DFT results

rSCAN gives A15 V3Ga a total density of states (TDOS) at EF of 1.951 states/eV per atom.
DFT-PBEsol gives ordered Al0.5Ga1.5NP (P3m1) ((0001)-plane biaxial strain: +1.6%) a total density of states (TDOS) at EF of 0.099 states/eV per atom, a strain-induced change in total energy of 5.258 meV per atom and a ⟨σ∥⟩ (tension positive) of 3.316 GPa.
DFT (LDA) predicts that TiV (Cmmm) has a total density of states (TDOS) at EF of 2.006 states/eV per atom and an average electron speed at the Fermi level of 3.099 10⁵ m/s.
DFT-PBEsol gives Ni3InN (Pm-3m) (remark: doubtful) a total density of states (TDOS) at EF of 0.386 states/eV per atom.
revPBE predicts that ordered Zr0.5Hf0.5H2 (C2/m) has a total density of states (TDOS) at EF of 0.185 states/eV per atom.
DFT-PBE gives Sc2TiAlO6 (P4/mmm) a total density of states (TDOS) at EF of 0.346 states/eV per atom.
DFT-PBEsol gives rock-salt TaC (Fm-3m) (+1.5% uniaxial strain along [111]) a total density of states (TDOS) at EF of 0.322 states/eV per atom, an average electron speed at the Fermi level of 9.500 10⁵ m/s, a strain-induced change in total energy of 3.210 meV per atom and a uniaxial stress (tension positive) of 6.445 GPa.
DFT-r2SCAN predicts that SiTi (Fm-3m) ((001)-plane biaxial strain: -1%) has a total density of states (TDOS) at EF of 0.211 states/eV per atom, an average electron speed at the Fermi level of 3.418 10⁵ m/s, a strain-induced change in total energy of 2.941 meV per atom and a ⟨σ∥⟩ (tension positive) of -2.938 GPa.
DFT-PBEsol predicts that WC (Fm-3m) has a total density of states (TDOS) at EF of 0.556 states/eV per atom and an E − E(WC-type) of 453.7 meV per atom.
DFT-PBEsol gives PtNi5 (C2/m) a total density of states (TDOS) at EF of 1.714 states/eV per atom, a spin polarization P close to the Fermi level of -80.15 % and a maximum site-projected spin moment of 0.689 μ_B.
DFT-PBEsol gives ordered BePbAs1.5P0.5 (R3m) a total density of states (TDOS) at EF of 0.122 states/eV per atom.
r2SCAN+SOC gives CoTe (P6_3/mmc) a total density of states (TDOS) at EF of 0.660 states/eV per atom.